At the DFT-r2SCAN level, AgCu$_2$PS$_4$ (Pmn2$_1$) shows an elastic constant (C44) of 23.6 GPa, an elastic constant (C55) of 28.4 GPa and an elastic constant (C66) of 23.1 GPa.

At the r2SCAN+rVV10 and r2SCAN level, Cd$_2$ZnTe$_3$ (Cc) shows an elastic constant (C46) of -6.1 GPa.

At the r2SCAN+rVV10 and r2SCAN level, SeS$_2$ (C2) shows an elastic constant (C44) of 16.2 GPa, an elastic constant (C55) of 11.7 GPa, an elastic constant (C66) of 5.8 GPa, an elastic constant (C15) of -3.9 GPa, an elastic constant (C25) of 5.7 GPa and an elastic constant (C35) of -2.8 GPa.

According to r2SCAN+rVV10 and r2SCAN, ordered Hg$_{0.25}$Cd$_{0.75}$Te (P$\bar{4}$m2) has an elastic constant (C11) of 65.1 GPa, an elastic constant (C12) of 26.1 GPa, an elastic constant (C13) of 37.7 GPa, an elastic constant (C33) of 53.1 GPa, an elastic constant (C44) of 19.4 GPa and an elastic constant (C66) of 7.8 GPa.

According to r2SCAN+rVV10 and r2SCAN, AgInGeSe4 (I-4) has an elastic constant (C16) of 0.0 GPa.

At the DFT-r2SCAN level, SrB$_4$S$_7$ (Pmn2$_1$) shows an elastic constant (C44) of 46.0 GPa, an elastic constant (C55) of 56.1 GPa and an elastic constant (C66) of 54.8 GPa.

According to r2SCAN+U+rVV10 and HSE06, NH$_4$FePO$_4$·H$_2$O (Pc) has an elastic constant (C46) of 2.7 GPa.

According to r2SCAN+rVV10 and r2SCAN, HfP$_2$Se$_6$ (R3) has an elastic constant (C15) of 2.6 GPa.

According to DFT-r2SCAN, SrLa$_4$Si$_3$O$_{13}$ (P6$_3$) has an elastic constant (C11) of 194 GPa, an elastic constant (C12) of 80.5 GPa, an elastic constant (C13) of 84.5 GPa, an elastic constant (C33) of 230 GPa and an elastic constant (C44) of 52.3 GPa.

At the DFT-r2SCAN level, Dy$_3$CuSiSe$_7$ (P6$_3$) shows an elastic constant (C11) of 114 GPa, an elastic constant (C12) of 38.9 GPa, an elastic constant (C13) of 48.0 GPa, an elastic constant (C33) of 66.6 GPa and an elastic constant (C44) of 33.3 GPa.

According to r2SCAN+U and HSE06, NaGdCoWO6 (P21) has an elastic constant (C44) of 69.5 GPa, an elastic constant (C55) of 65.4 GPa, an elastic constant (C66) of 64.7 GPa, an elastic constant (C15) of 4.9 GPa, an elastic constant (C25) of -2.5 GPa and an elastic constant (C35) of 9.2 GPa.

At the DFT-r2SCAN level, BiVO4 (C2) shows an elastic constant (C44) of 16.3 GPa, an elastic constant (C55) of 57.7 GPa, an elastic constant (C66) of 13.7 GPa, an elastic constant (C15) of 18.1 GPa, an elastic constant (C25) of -16.4 GPa and an elastic constant (C35) of 19.2 GPa.